Simulation summary

[LDA] rutile TiO2 with 2 Y for Ti and 1 O vacancy in 8 formula units, lowest arrangement found, (101) film clamped to the lattice of IrO2, space group P1, the ideal rutile cell's axes, single domain at 0 K and fixed strain (remark: the same calculation in r2SCAN+rVV10 missed its lab check; the rutile cell is partly reconstructed; the cell is polar, so this may be a frozen ferroelectric's response; r2SCAN+rVV10 missed a lab check of how strain shifts anatase's soft mode; undoped rutile TiO2 comes out much too soft): induced out-of-plane polarisation at a field of 1 MV/cm, in the softer sense = 3.84 μC/cm², stored energy density U (E = 1 MV/cm, out of plane, softer polarity) = 1.92 J/cm³
[HSE06 + Boltzmann transport with a constant relaxation time] Lu5NiPb3 (space group No. 193), r2SCAN structure (remark: the same calculation in r2SCAN missed its lab check on Hall coefficients for a constant mean free path): initial slope dρ_H/dB of the ordinary Hall resistivity for B ∥ a at 295 K (negative if electron-like) = -4.89 ×10⁻¹⁰ m³/C, low-field ordinary Hall coeff. (295 K, B ∥ c, n-type negative) = -2.00 ×10⁻¹⁰ m³/C, direction-averaged ordinary low-field Hall coefficient RH at 295 K (negative for electrons) = -3.93 ×10⁻¹⁰ m³/C
[r²SCAN] non-crystalline In–Ga–Zn oxide with [In]:[Ga]:[Zn] = 4:1:1, O atom (bonded to 3 In; 2.50 Å from the defect) at interstitial H (charge -1; as a hydroxyl; nearest metals In at 2.5 Å, Zn at 2.6 Å, In at 2.7 Å, In at 2.7 Å and In at 3.0 Å) (remark: such values missed their lab check; a learned potential made the glass; it may ionize in a larger cell; metals trap two of the electrons, and in HSE06 such forms are almost never as stable as charge +1): ¹⁷O QCC (C_Q) = 3.76 MHz, quadrupolar asymmetry parameter ηQ = 0.24
[LAK on r²SCAN geometries] amorphous In-Ga-Zn oxide (In:Ga:Zn = 2:2:1), H atom (neighbours In at 1.75 Å (which has 4 O); nearest O at 2.45 and 2.70 Å) at interstitial H (charge -1; as H on metal; nearest metals In at 1.7 Å, Ga at 2.5 Å, Ga at 2.6 Å, Zn at 3.2 Å and Ga at 3.3 Å) (remark: such values missed their lab check, which had only other elements; a learned potential made the glass; usually not the lowest form at this charge; includes a lasting rearrangement of the glass): ²H C_Q = 0.064 MHz, quadrupolar asymmetry parameter ηQ = 0.10
[HSE06] Se_Mo point defect in suspended monolayer 2H-MoSe2 (remark: the defect holds the carrier little better than the perfect sheet does; an unsure charge correction; such values missed their lab check): (-1/-2) defect level above the top of the valence band = 2.38 eV, (-1/-2) defect level below the bottom of the conduction band = -0.40 eV, ε(-1/-2) vs. vacuum = -3.35 eV
[PBE0-D3(BJ)/SMD//B3LYP-D4 with 12 explicit outer waters] the aqueous equilibrium [Ru(H2O)6]²⁺ + C3H4N2 ⇌ [Ru(C3H4N2)(H2O)5]²⁺ + H2O, ligand, in any protonation state: imidazole (remark: the same calculation in ωB97M-V/SMD missed its lab check; the method's mean absolute error on like measurements is 2.2 log units; a structure keeps a stray imaginary mode): decadic logarithm of the complexation constant at 25 °C = 10.9
[HSE06] O-site N dopant in amorphous InGaZnO (In/Ga/Zn = 3/1/2), at an O site originally bonded to In at 2.10 Å, In at 2.18 Å, In at 2.21 Å, In at 2.27 Å (remark: a learned potential made the glass; not checked against measurements, and a related check on crystals missed; a single hole may be bound too weakly; one site in one model; includes a lasting rearrangement of the glass): (+1/0) defect level below the bottom of the conduction band = 0.50 eV, (+1/0) defect level above the top of the valence band = 1.73 eV
[scalar-relativistic PBE0] isolated Mn⁰–Pt⁰ atom pair, lowest electronic state found, relative to the separate atoms (remark: not checked against measurements; lacks spin-orbit coupling, which matters here): energy relative to the separated atoms at R = 1.6 Å = 6.224 eV, energy relative to the separated atoms at R = 1.8 Å = 0.230 eV, energy relative to the separated atoms at R = 2 Å = -2.081 eV
[rev-vdW-DF2] SiF2 adsorbed on Si-terminated MnP-type RhSi(011) (axes b < a < c) (remark: this method missed its lab check): adsorption energy ΔE_ads (exothermic negative) = -2.48 eV, E_form (ref. HF(g), SiH4(g), H2(g)) = -3.58 eV
[r²SCAN-D4//ωB97X-D3(BJ)] gas-phase ion-pair formation e⁻ + WCl5(NHMe2) → WCl4(NHMe2)⁺ + Cl⁻ + e⁻ (remark: not checked against measurements): Eth (thermochemical, 0 K) = 6.58 eV
[RPBE//r²SCAN+rVV10] F-covered amorphous HfO2 (6.7 F atoms/nm²), reaction Hf* + 4 F* → Hf vacancy + HfF4(g) at a top Hf atom (originally bonded to 5 F and 1 O), 1.19 nm² cell (remark: not checked against measurements; one patch of a glass that a learned potential made; the surface is metastable, as it has a lower form): etch product desorption energy = 1.52 eV
[transition-state theory on r²SCAN+rVV10] amorphous Al2O3 with 7.2×10¹⁴ OH/cm², reaction O-H* + Si(nPr)Cl3 → O-Si(nPr)Cl2* + HCl (Si(nPr)Cl3 = trichloro(propyl)silane), 1.11 nm² cell, gas at 10 Pa (remark: this method missed its lab check on sticking probabilities; one patch of a glass that a learned potential made; other bonds change too; the slab has a lower form): log10(k_rev/s⁻¹) at 250 °C = 4.3, log10 of the reactive sticking coefficient at 250 °C = -0.1
[optB86b-vdW on r²SCAN geometries] copper dialuminide (space group No. 140), Ta_Cu, rich limits set by the pure elements or spontaneous vacancies, ignoring other compounds (remark: not checked against measurements): heat of solution of bulk tantalum at the Cu-rich limit = 1.88 eV, heat of solution of bulk tantalum at the Al-rich limit = 1.40 eV
[HSE06 ΔSCF on r²SCAN geometries] amorphous Ga2O3 (a-Ga2O3), Ga atom (neighbours O at 1.85, 1.85 and 1.92 Å; H at 1.54 Å; nearest metal Ga at 2.97 Å; 1.54 Å from the defect) at interstitial H (charge -1; as H on metal; nearest metals Ga at 1.5 Å, Ga at 2.7 Å, Ga at 2.9 Å, Ga at 3.1 Å and Ga at 3.4 Å) (remark: not checked against measurements; a learned potential made the glass; usually not the lowest form at this charge; without the cell's charged background, about 0.2 eV higher per unit of positive charge): Ga 2p XPS binding energy shift vs. the mean over Ga atoms in the defect-free film = -0.42 eV
[LAK on r²SCAN geometries] amorphous In-Ga oxide (In:Ga = 1:5), In atom (bonded to 5 O; 2.52 Å from the defect) at interstitial H (charge -1; as H on metal; nearest metals Ga at 1.5 Å, Ga at 2.5 Å, In at 2.5 Å, Ga at 3.0 Å and Ga at 3.2 Å) (remark: such values missed their lab check, which had only other elements; a learned potential made the glass; usually not the lowest form at this charge; includes a lasting rearrangement of the glass): QCC C_Q for In-115 = -129 MHz
[r²SCAN] amorphous In-Ga-Zn oxide (In:Ga:Zn = 5:1:3), O atom (bonded to 3 In and 1 Zn; 3.40 Å from the defect) at an O vacancy (charge +2; the missing O was bonded to 3 In; nearest metals In at 2.3 Å, In at 2.6 Å, In at 2.6 Å, Zn at 2.9 Å and In at 2.9 Å) (remark: not checked against measurements; a learned potential made the glass; without the cell's charged background, about 0.2 eV higher per unit of positive charge; with the core hole its sign may differ): ΔEB(O 1s, initial state) with respect to the pristine-film O average = 0.05 eV, initial-state O 1s core-level binding energy shift relative to the same atom in the defect-free structure = 0.08 eV
[r²SCAN] interstitial O2 molecule in 10:1:1 amorphous In-Ga-Zn oxide (ratio In:Ga:Zn), charge -1, as a superoxide ion, with O bonded to In at 2.36 Å, In at 2.37 Å, and O bonded to Ga at 2.17 Å, In at 2.51 Å (remark: a learned potential made the glass): interatomic distance in the O–O bond = 1.361 Å, highest harmonic vibrational frequency of the defect atoms (host fixed) = 1029 cm⁻¹, mean Bader charge on those oxygen atoms = -0.48 e
[r²SCAN] bixbyite In2O3 (space group Ia-3), Si on In's site next to interstitial O, charge -1, on the In site with 6 O at 2.13 to 2.23 Å: Bader effective charge of an individual O atom at a distance of 0.8 Å from the defect center = -1.47 e, Bader effective charge of an individual O atom at a distance of 1.9 Å from the defect center = -1.50 e, average Bader charge of 2 O atoms 2.0 Å from the defect center = -1.50 e, Bader effective charge of an individual In atom at a distance of 2.6 Å from the defect center = 1.95 e, average Bader charge of 2 In atoms 2.7 Å from the defect center = 1.94 e, Bader effective charge of an individual O atom at a distance of 3.0 Å from the defect center = -1.28 e
[HSE06 ΔSCF on r²SCAN+rVV10 geometries] OH-terminated α-cristobalite SiO2(101) bearing 4.9 single Si–OH groups per square nanometer, C atom (bonded to 3 H and N; one of 6 alike) of intact adsorbed Al(NMe2)3, coverage 0.61 per nm² (remark: its lab check passed, but had no case like this; at best metastable, as a reacted form is lower): C 1s BE (vs. E_vac of the adsorbate-free surface, one-point calibration to experiment) = 290.86 eV
[PBEsol] ruthenium (space group No. 194), F atom adsorption on the (0001) surface, unreconstructed, with the A step (close-packed, with a square microfacet), on the vicinal (01-19) surface with terraces 10.5 Å wide on average, between A and B steps in turn, one F per 8.1 Å of step, with F in the terrace's middle, in an fcc hollow, bonded to 3 Ru of the terrace: height h above the ideal (unrelaxed) terrace = 1.57 Å, minimum F-Ru distance = 2.23 Å
[r²SCAN] amorphous InGaZnO4 generated with a cooling rate of 3 K/ps, O atom (bonded to 1 In and 2 Ga; 3.39 Å from the defect) at an O vacancy (charge 0; the missing O was bonded to 1 In, 1 Ga and 2 Zn; nearest metals Ga at 1.7 Å, Zn at 1.7 Å, In at 2.6 Å, Zn at 2.8 Å and Ga at 3.7 Å) (remark: such values missed their lab check; a learned potential made the glass): ¹⁷O QCC (C_Q) = 5.23 MHz, quadrupolar asymmetry parameter ηQ = 0.50
[ωB97M-V//ωB97X-D3(BJ)] gaseous Mo(O)H2⁺, cation of: dihydridooxomolybdenum: ground-state 2S + 1 value = 2
[transition-state theory on RPBE//r²SCAN+rVV10] bare silicon (001) wafer surface, 2×1 reconstructed, reaction SiH3Cl(g) → SiH2Cl* + H* (dissociative adsorption; SiH2Cl goes to the Ge atom and H to the Si atom) at the two atoms of one dimer (bare Si and bare Ge), 2.36 nm² cell (remark: r2SCAN+rVV10 missed its lab check on barriers): log10 of the number of barrier crossings per second per free site from the gas at 1 Torr, 400 °C = -1.5, log10 of the number of barrier crossings per second per free site from the gas at 1 Torr, 600 °C = -0.7, log10 of the number of barrier crossings per second per free site from the gas at 1 Torr, 800 °C = -0.2, log10 of the number of barrier crossings per second per free site from the gas at 1 Torr, 1000 °C = 0.2
[transition-state theory on PBEsol with r²SCAN+rVV10's prefactor] a single Al adatom on Al(110) (remark: the same calculation in r2SCAN+rVV10 missed its lab check on barriers; the prefactor is assumed, and may be tenfold off): exchange rate per path with a surface atom at 25 °C = 3000 s⁻¹, exchange rate per path with a surface atom at 100 °C = 210000 s⁻¹, exchange rate per path with a surface atom at 250 °C = 2.7e+07 s⁻¹, exchange rate per path with a surface atom at 400 °C = 3.9e+08 s⁻¹